First-principles data

[HSE06 with spin-orbit coupling] BaHfN2 [P4/nmm]: HSE06+SOC band gap indirectness (E_dir − Eg) = 0.01 eV